First-principles data

amorphous InGaZnO4 of low density (5.53 g/cm³), O atom (bonded to 2 In, 1 Ga and 1 Zn; 3.91 Å from the defect) at interstitial H (charge +1; as a hydroxyl; nearest metals Zn at 2.3 Å, Zn at 2.4 Å, In at 2.5 Å, Ga at 2.7 Å and Ga at 3.4 Å); DFT-r2SCAN (remark: not checked against measurements; a learned potential made the glass; without the cell's charged background, about 0.2 eV higher per unit of positive charge; with the core hole its sign may differ); initial-state O 1s core-level binding energy shift relative to the O average in the defect-free film 0.68 eV; O 1s binding energy shift in the initial-state approximation, relative to the same atom without the defect 0.50 eV